Simulation summary

r2SCAN meta-GGA gives La16Ti15ReGe16 in I-42m a bulk modulus of 65 GPa.
r2SCAN meta-GGA predicts that AcRh2Si2 in I4/mmm has a bulk modulus of 108 GPa.
DFT (PBEsol) predicts that Zr4O3 in R-3m has a bulk modulus of 149 GPa.
r2SCAN meta-GGA predicts that Ni21In14Sn5Sb2 in P6/mmm has a bulk modulus of 120 GPa.
r2SCAN meta-GGA predicts that ZrSn(BO3)2 in R-3 has a bulk modulus of 114 GPa.
r2SCAN meta-GGA gives Ge2Si in I4/mmm a bulk modulus of 73 GPa.
r2SCAN meta-GGA gives LiTa3Os4 in Im-3m a bulk modulus of 277 GPa.
r2SCAN meta-GGA predicts that Pa2Ni9P in Immm has a bulk modulus of 203 GPa.
r2SCAN+rVV10 predicts that GaWO3(OH)3 in P6_3 has a bulk modulus of 58 GPa.
r2SCAN meta-GGA predicts that LaRhGe in P4/nmm has a bulk modulus of 65 GPa.
r2SCAN meta-GGA predicts that Cs3Na2Ti8O18 in C2/m has a bulk modulus of 59 GPa.
r2SCAN meta-GGA predicts that Ti2InSn in I4/mmm has a bulk modulus of 92 GPa.
r2SCAN meta-GGA predicts that NiCu5Ge2 in P4/mmm has a bulk modulus of 156 GPa.
r2SCAN meta-GGA gives Mg5RhPd5Pb in I-4m2 a bulk modulus of 110 GPa.
r2SCAN meta-GGA predicts that pyrochlore Y2Ge2O7 in Fd-3m has a bulk modulus of 216 GPa.
r2SCAN meta-GGA predicts that Lu3Y3Ni2 in Pmc2_1 has a bulk modulus of 56 GPa.